First-principles data

r2SCAN predicts that titanium orthosilicate (TiSiO4) (Cmmm) has a cell parameter a of 6.223 Å, a b of 6.292 Å, a length of lattice vector c of 2.794 Å, a mass per unit volume of 4.249 g/cm^3, an average nearest-neighbor distance ⟨dNN⟩ of 1.822 Å and a shortest interatomic distance of 1.799 Å.

LDA gives tellurium-site selenium (Se_Te) in stannite-type Cu2CdSnTe4 (1 in 16) (remark: doubtful: it includes the strain energy of another functional's geometry) a ΔE_sub of -0.25 eV.

HSE06 gives the Ag-In-Sn compound Ag6InSn (P-6m2) an electronic density of states near the Fermi level (within about 0.4 eV) of 0.250 states/eV per atom.

GW (G0W0@r2SCAN) predicts that a neutral selenium vacancy (V_Se) (site 2 of 5) in Cd3Zn3SSe5 (P3m1) (36-atom cell) (remark: doubtful) has a theoretical largest gap near EF of 1.726 eV.

PBEsol gives a (100) slab of Fe-Ir compound Fe2Ir (C2/m) (4.2 Å film) a surface energy of 2.98 J m⁻².

PBEsol predicts that a (100) slab of In3AsSSe2 (Pmn2_1) (6.2 Å film) has a CBM depth below vacuum of 4.44 eV.

r2SCAN predicts that oxygen-site sulfur (S_O) (next to 2 Cu) in yttrium copper oxide YCuO3 (Pbcm) (1 in 24) has a theoretical largest gap near EF of 1.124 eV and a theoretical HOMO-LUMO gap of 1.124 eV.

r2SCAN+SOC predicts that a (100) slab of strontium calcium silicide SrCaSi4 (I-4m2) (10.8 Å film) (remark: doubtful: it includes the strain energy of another functional's geometry) has a surface energy of 0.85 J m⁻².

v2-sregTM gives scandium-site silver (Ag_Sc) in delafossite ScCuO2 (R-3m) (14.3% Ag) a cell spin magnetic moment of 2 Bohr magnetons and a max. atomic spin moment ms of 0.436 Bohr magnetons.

AM05 gives a neutral interstitial oxygen atom (O_i) in hafnium titanium indium nitride Hf2TiInN (P4/mmm) (30-atom cell, from the pure elements) (remark: doubtful: it includes the strain energy of another functional's geometry) an energy of formation of -3.72 eV.

HSE06 gives In3Al3GaP2As5 (Cm) a mass per unit volume of 4.531 g/cm^3, an average nearest-neighbor distance ⟨dNN⟩ of 2.453 Å, a cell parameter a of 17.88 Å, a b of 4.101 Å, a length of lattice vector c of 10.05 Å and a conventional unit-cell parameter β of 112.1 °.

HSE06 gives the (001) surface of Pt3Ag2 (I4/mmm) (10.1 Å film) a theoretical band gap of 0.00 eV.

PBEsol gives Cu2HgSiSe2Te2 (Fmm2) an electronic density of states near the Fermi level (within about 0.4 eV) of 0.156 states/eV per atom.

rVV10 predicts that a neutral sulfur vacancy (V_S) (site 6 of 7) in Hf2Zr2S7Se (P3m1) (48-atom cell) (remark: doubtful: the moment doesn't fit the electron count, so bands are partly filled on this k-mesh) has a cell spin magnetic moment of 1.776 Bohr magnetons and a max. atomic spin moment ms of 0.215 Bohr magnetons.

PET-OMat-S (machine-learned potential) gives a (11-20) slab of titanium nickel silicide Ti2Ni3Si4 (P-3m1) (5.7 Å film) a surface energy of 1.64 J m⁻².

MACE-MPA-0 (machine-learned potential) gives Ti2ZnO (Cmcm) a lowest q = 0 optical phonon frequency ν_opt (minus sign if imaginary) of 82.69 1/cm.